Calculated properties

## homogeneous gas reaction in which RhCl(PF3)2 and AlH3 swap ligands to yield RhH(PF3)2 and AlH2Cl
ωB97X-D3(BJ) results
Rh-H distance (new bond in the first product): 1.63 Å
Rh-H Mayer bond order (new bond in the first product): 0.71
Hirshfeld charge on the Rh in the first product: 0.07 e
Al-Cl distance (new bond in the second product): 2.10 Å
Al-Cl Mayer bond order (new bond in the second product): 1.18
Hirshfeld charge on the Al in the second product: 0.52 e

## bond-breaking step NH<sub>3</sub>* → NH<sub>2</sub>* + H* on fluorine-precovered molybdenum (110), 7.1 F nm⁻², slab area 1.12 × 10⁻¹⁴ cm² per cell
RPBE//rev-vdW-DF2 results
remark: not checked against measurements
reaction energy (each species adsorbed separately): -0.14 eV

## 4H-SiC (space group P63mc), B on C's site next to a vacancy of C, 4H polytype, charge +1, on the C site with 4 Si at 1.89 Å
r2SCAN results
Bader charge of Si (one atom 3.3 Å from the defect's centre, the higher in value of 2 sorts there): 2.54 e
Bader charge of C (mean over 2 atoms 3.4 Å from the defect's centre): -2.71 e
Bader charge of C (mean over 2 atoms 4.0 Å from the defect's centre): -2.71 e
Bader charge of C (one atom 4.1 Å from the defect's centre): -2.71 e
Bader charge of C (one atom 4.6 Å from the defect's centre): -2.71 e

## H interstitial in amorphous InGaZnO<sub>4</sub> (cooling rate 3 K/ps), N = 168 atoms, sample 3
HSE06 results
remark: a learned potential made the glass; the activation energy is too high, to judge by measurements
long-range migration barrier from the deepest site (charge +1): 1.12 eV

## 10-cation-layer rutile (P42/mnm) TiO<sub>2</sub>(001) slab in vacuum, uncapped, biaxial strain: -2%
r2SCAN+rVV10 results
remark: this method missed its lab check
change from the bulk in the spacing between cation layers 7 and 8 (counted from the face with the higher vacuum level): -28.1 %
change from the bulk in the spacing between cation layers 8 and 9 (counted from the face with the higher vacuum level): 39.4 %
change from the bulk in the spacing between cation layers 9 and 10 (counted from the face with the higher vacuum level): -44.9 %

## hydroxylated monoclinic ZrO2(-111), with 4.5 bridging OH per nm², reaction O-H* + Hf(NMe2)4 → O-Hf(NMe2)3* + HNMe2 (Hf(NMe2)4 = tetrakis(dimethylamido)hafnium) at a full inhibitor layer of butanal (bound by butanal + H* → C4H9O*; 3.0 per nm²), 1.33 nm² cell
r2SCAN+rVV10 results
remark: not checked against measurements; the separated products may be too high
reaction energy (from the separated reactants to the separated products): -0.94 eV

## the gas-phase dissociation Ru(NH2)3 → Ru(NH2)2 + NH2
PBE0-D3(BJ)//ωB97X-D3(BJ) results
remark: not checked against measurements; a ground state's spin is unsure
bond dissociation energy at 0 K: 3.29 eV

## wurtzite ZnO containing 33.3 at.% calcium relative to total cations, no applied stress, one quasirandom Zn<sub>32</sub>Ca<sub>16</sub>O<sub>48</sub> supercell, single-domain homogeneous reversal by way of the h-BN-type structure
LDA results
remark: not checked against measurements
switching barrier: 54.5 meV per formula unit
energy of the reversed state relative to the start, with the dopants left in place: -1.1 meV per formula unit
spontaneous polarization (half the charge switched along c): 67.5 μC/cm²

## clean Ir(111) surface after uptake of 7.9 F atoms/nm², reaction HF(g) → F(surface) + 1/2 H2(g), periodic surface cell, 0.76 nm² in area
r2SCAN+rVV10 results
remark: this method missed its lab check
mean reaction energy (from zero up to this coverage): 0.19 eV

## Lu<sub>3</sub>Ni<sub>2</sub>Ge<sub>3</sub> (space group Cmcm, #63), structure optimized with r2SCAN, axes chosen so that c > b > a
PBEsol results
ballistic conductance per area (across the (001) plane): 0.201 ×10¹⁵ S/m²
ballistic conductance per area (across the (100) plane): 0.325 ×10¹⁵ S/m²
ballistic conductance per area (across the (010) plane): 0.274 ×10¹⁵ S/m²
ballistic conductance per area (across the (110) plane): 0.318 ×10¹⁵ S/m²
ballistic conductance per area (across the (101) plane): 0.315 ×10¹⁵ S/m²
ballistic conductance per area (across the (011) plane): 0.251 ×10¹⁵ S/m²

## OH-terminated amorphous SiO<sub>2</sub> (4.1 OH nm⁻²), reaction O-[C4H12NSi]* + Hf(MeCp)2Me(OMe) → O-Hf(MeCp)2(OMe)* + [C4H12NSi]Me (Hf(MeCp)2Me(OMe) = methoxo(methyl)bis(methylcyclopentadienyl)hafnium) at a full inhibitor layer of bis(dimethylamino)dimethylsilane (bound by SiMe2(NMe2)2 + H* → SiC4H12N* + C2H7N; 2.1 per nm²), less one molecule per cell,, 1.45 nm² of surface per supercell
rev-vdW-DF2//r2SCAN+rVV10 results
remark: not checked against measurements; one patch of a glass that a learned potential made; the reference layer relaxed to a lower form; the slab has a lower form
reaction energy (from the separated reactants to the adsorbed products): 0.03 eV
reaction energy (from the separated reactants to the separated products): -0.21 eV

## gaseous AlMe3(PH3), name: trimethyl(phosphine)aluminium
ωB97M-V//ωB97X-D3(BJ) results
C 2p share of the orbital emptied by vertical ionization: 77 %
Al 3p share of the orbital emptied by vertical ionization: 9 %
H 1s share of the orbital emptied by vertical ionization: 7 %
C 2s share of the orbital emptied by vertical ionization: 5 %
root-mean-square radius of the orbital emptied by vertical ionization: 2.0 Å

## ferroelectric orthorhombic hafnium dioxide, Zr dopant on a Hf site (Zr<sub>Hf</sub>)
r2SCAN results
distance from the Zr atom to its nearest neighbour, O (charge -4): 2.09 Å
displacement of the Zr atom from the lattice site (charge -4): 0.46 Å

## Cu(111) + adatom, reaction Cu(CH3COO)* + CH3COOH(g) → Cu(CH3COO)2* + 0.5 H2(g) at the added Cu atom (originally bonded to 3 Cu), periodic surface cell, 1.37 nm² in area
RPBE//r2SCAN+rVV10 results
remark: not checked against measurements
reaction energy of the ligand's uptake: 0.43 eV

## alpha-ThSi2-type lanthanum disilicide, single-crystalline, (101) top surface, I ∥ [010], specularity parameter p = 0 at all surfaces
r2SCAN + a Boltzmann size-effect model results
remark: not checked against measurements; its bulk resistivity comes from a calculation that missed its lab check
thin-film resistivity at 295 K (5 nm thick): 34.1 μΩ cm
thin-film resistivity at 295 K (10 nm thick): 28.2 μΩ cm
thin-film resistivity at 295 K (20 nm thick): 25.0 μΩ cm

## amorphous In-Ga-Zn-O (In:Ga:Zn = 3:2:1), O atom (bonded to 3 In and 1 Ga; 3.89 Å from the defect) at interstitial H (charge -1; as H on metal; nearest metals In at 1.9 Å, In at 1.9 Å, Zn at 2.7 Å, In at 3.2 Å and In at 3.3 Å)
r2SCAN results
remark: not checked against measurements; a learned potential made the glass; usually not the lowest form at this charge; without the cell's charged background, about 0.2 eV higher per unit of positive charge; with the core hole its sign may differ
initial-state O 1s binding-energy shift (relative to its element's mean in the defect-free film): -0.18 eV
initial-state O 1s binding-energy shift (relative to the same atom without the defect): -0.21 eV

## solid-phase BBr<sub>3</sub>, crystal of discrete molecules packed in P63/m, 2 f.u. in the primitive cell
rev-vdW-DF2 results
mean B-Br bond length: 1.911 Å
shortest intermolecular Br-Br contact: 3.78 Å
shortest intermolecular Br-B contact: 4.12 Å

## diamond cubic elemental silicon (space group Fd-3m, #227), Zn-Ge pair (Zn<sub>Si</sub>–Ge<sub>Si</sub>), charge 0, spin 1, about Cs symmetry, nucleus: Si with 1 Zn at 2.33 Å and 3 Si at 2.34 Å, 3.98 Å from the atom with the most spin
DD-PBE0 on HSE06 geometries results
remark: the ground state is unsure
net spin on the atom (in its Voronoi cell): 0.015 electrons

## YAg<sub>2</sub> (space group I4/mmm, #139), structure optimized with r2SCAN
r2SCAN + Boltzmann transport with a constant mean free path results
remark: not checked against measurements
transverse orbital magnetoresistance Δρ/ρ (averaged over three axes, with field times mean free path at 100 T nm): 0.60 %
transverse orbital magnetoresistance Δρ/ρ (averaged over three axes, with field times mean free path at 1000 T nm): 24 %
longitudinal orbital magnetoresistance Δρ/ρ (averaged over three axes, with field times mean free path at 100 T nm): 0.30 %
longitudinal orbital magnetoresistance Δρ/ρ (averaged over three axes, with field times mean free path at 1000 T nm): 14 %

## reaction VF<sub>5</sub>⁺(g) → VF<sub>4</sub>(g) + F⁺(g)
ωB97M-V//ωB97X-D3(BJ) results
remark: not checked against measurements; a structure keeps a stray imaginary mode
dissociation energy at 0 K: 6.85 eV

## aqueous cleavage of the Si-H bond of Si(OSiH3)2(SiH3)-H (a cluster model of silicon's native oxide) by water, in neat water with 3 additional explicit waters, associative route
ωB97M-V/SMD//B3LYP-D4 results
remark: this method missed its lab check
Gibbs energy barrier at 25 °C (largest rise from the reactants or any minimum reached first): 95.6 kJ/mol
log10 of the Eyring rate per bond in s⁻¹ (25 °C, in pure water): -4.0

## amorphous Si3N4 with 4.3 NH2 and 4.3 NH per nm², reaction [C5H7O2]* + Ru(PhEt)(Et-chd) → [C5H7O2]Ru(PhEt)* + Et-chd (Ru(PhEt)(Et-chd) = (1-ethyl-1,4-cyclohexadiene)(ethylbenzene)ruthenium) at a full inhibitor layer of acetylacetone (enol) (bound by Hacac + NH2* → C5H7O2* + NH3; 3.4 per nm²), 1.16 nm² cell
rev-vdW-DF2//r2SCAN+rVV10 results
remark: not checked against measurements; from a constrained structure, not a true saddle; its edge-sharing tetrahedra may be unusually reactive; one patch of a glass that a learned potential made; the products lie above the transition state; the slab has a lower form
transition-state energy (relative to the separated reactants): 1.40 eV

## Ru(0001), with a quarter layer of O in hcp hollows (2×2), surface Ru atom (bonded to H and 9 Ru, and to Si of the adsorbate; 1.1 Å below the adsorbate-free surface's top heavy atom) beside reacted SiH2I2 (split into HISi (on O and Ru), H (on Ru) and I (on Ru)), coverage 0.99 per nm²
RPBE ΔSCF on r2SCAN+rVV10 geometries results
remark: its lab check passed, but had no case like this; other products may be lower
core-level Ru 3d5/2 binding energy (from the Fermi level, calibrated to one measured line): 279.73 eV
core-level Ru 3d5/2 binding-energy shift (relative to the substrate's own line): -0.27 eV

## the gas-phase dissociative ionization e⁻ + GeH3(OMe) → GeH3⁺ + OCH3 + 2 e⁻
PBE0-D3(BJ)//ωB97X-D3(BJ) results
remark: not checked against measurements
thermochemical threshold energy at 0 K: 11.50 eV